Relaxed structures from a DFT study of the aqueous cleavage of the Ge-Ge bond of Ge(GeH3)(OH)2-GeH3 (a cluster model of germanium) by two HF; 3 further explicit waters, its parts already together

They can include metastable forms and fragments. Learned potentials proposed many of the starting structures.

The reactants' complex (2 F, 3 Ge, 16 H and 5 O atoms, singlet), relaxed in B3LYP-D4 in a continuum of water:
26
pbc="F F F"
O 1.063 0.224 0.911
Ge 0.84 -0.976 -0.454
O -1 -0.999 -0.722
Ge 1.374 -3.158 0.494
Ge 1.827 -0.058 -2.498
F -1.645 2.365 2.452
F -2.409 -1.51 1.129
O -0.102 2.646 0.208
O -1.629 1.406 -1.721
O -0.912 0.104 2.722
H 0.826 1.136 0.618
H -1.3 -0.142 -1.142
H 0.981 -4.248 -0.517
H 2.886 -3.217 0.77
H 0.587 -3.335 1.804
H 1.129 -0.681 -3.718
H 3.328 -0.396 -2.522
H 1.636 1.469 -2.5
H -1.357 1.367 2.591
H -1.793 -1.294 0.302
H -0.667 2.726 1.008
H 0.317 3.512 0.087
H -1.236 1.534 -2.598
H -1.074 1.945 -1.107
H -1.554 -0.5 2.284
H -0.115 0.076 2.12

The products' complex (2 F, 3 Ge, 16 H and 5 O atoms, singlet), relaxed in B3LYP-D4 in a continuum of water:
26
pbc="F F F"
O 0.132 1.889 0.428
Ge -0.205 1.253 -1.207
O 0.885 -0.178 -1.373
Ge -2.496 1.063 -2.043
Ge -1.53 -2.627 -0.217
F 0.697 2.496 -2.13
F 1.513 -1.363 2.555
O 2.671 -0.604 0.621
O 2.806 2.052 1.056
O -0.674 0.254 2.411
H -0.201 1.29 1.155
H 0.508 -0.888 -1.919
H -2.713 2.273 -2.96
H -3.416 1.092 -0.82
H -2.577 -0.263 -2.805
H -1.063 -2.647 -1.683
H -2.039 -1.22 0.134
H -2.67 -3.645 -0.029
H 2.034 -1.038 1.69
H -0.355 -2.995 0.703
H 2.024 -0.571 -0.129
H 1.852 2.121 0.809
H 3.282 2.562 0.382
H 2.87 0.357 0.791
H 0.073 -0.376 2.514
H -1.404 -0.285 2.067

An intermediate (2 F, 3 Ge, 16 H and 5 O atoms, singlet), relaxed in B3LYP-D4 in a continuum of water:
26
pbc="F F F"
O 0.203 1.745 -0.472
Ge -0.612 0.183 -1.09
O -1.62 0.171 0.697
Ge -2.608 0.546 -2.449
Ge 0.502 -1.924 -0.549
F 0.513 0.39 -2.688
F -3.101 -1.705 0.912
O -0.015 -0.015 2.815
O 3.721 0.011 0.848
O 1.664 1.432 1.565
H 0.736 2.102 -1.202
H -2.155 0.974 0.801
H -3.879 0.66 -1.585
H -2.777 -0.629 -3.433
H -2.436 1.844 -3.266
H 2.014 -1.792 -0.831
H -0.052 -3.035 -1.465
H 0.3 -2.344 0.919
H 2.476 0.889 1.285
H -2.469 -0.889 0.812
H -0.669 0.005 2.056
H 0.272 -0.94 2.874
H 4.405 0.536 0.401
H 3.425 -0.635 0.184
H 1.067 0.823 2.15
H 1.093 1.597 0.708

An intermediate (2 F, 3 Ge, 16 H and 5 O atoms, singlet), relaxed in B3LYP-D4 in a continuum of water:
26
pbc="F F F"
O -1.536 0.518 0.526
Ge -0.2 -0.577 1.15
O -0.967 -2.039 -0.762
Ge -1.061 -2.425 2.501
Ge 1.912 -0.536 -0.095
F 0.243 0.683 2.46
F -0.032 2.037 -2.781
O 1.454 2.862 1.287
O -0.439 -0.654 -3.042
O -0.531 2.732 -0.567
H -2.085 0.056 -0.127
H -1.915 -2.242 -0.75
H -1.034 -2.031 3.988
H -0.173 -3.66 2.269
H -2.503 -2.727 2.058
H 1.902 0.587 -1.142
H 3.037 -0.284 0.927
H 2.13 -1.896 -0.779
H -0.811 -1.541 -1.607
H -0.981 1.938 -0.16
H 1.107 2.101 1.8
H 2.325 2.571 0.973
H 0.385 -1.001 -3.417
H -0.276 0.309 -2.93
H -0.222 2.362 -1.785
H 0.271 2.86 0.006
